Computed values

Hf4PtZn (P4/mmm) was studied in DFT-r2SCAN, where its bulk resistivity × MFP, c direction equals 19.73 10⁻¹⁶ Ω m².
Ta4CoSi (I422) was studied in DFT-r2SCAN, where its bulk resistivity × MFP, c direction equals 13.23 10⁻¹⁶ Ω m².
ZnLa2N2 (I4/mmm) was studied in DFT-r2SCAN, where its bulk resistivity × MFP, c direction equals 12.34 10⁻¹⁶ Ω m².
Within DFT-r2SCAN, TaTiMo3 (I4mm) is found to have a bulk resistivity × MFP, c direction of 10.83 10⁻¹⁶ Ω m².
Within DFT-r2SCAN, SrAgSi3 (I4mm) is found to have a bulk resistivity × MFP, c direction of 58.83 10⁻¹⁶ Ω m².
Within r2SCAN+rVV10, NbTiB4 (P6/mmm) (on the lattice of ZrTiB4) is found to have a bulk resistivity × MFP, c direction of 9.631 10⁻¹⁶ Ω m².
CaRhSi3 (I4mm) was studied in DFT-r2SCAN, where its bulk resistivity × MFP, c direction equals 13.74 10⁻¹⁶ Ω m².
Ir5In (P-62m) was studied in DFT-r2SCAN, where its bulk resistivity × MFP, c direction equals 10.05 10⁻¹⁶ Ω m².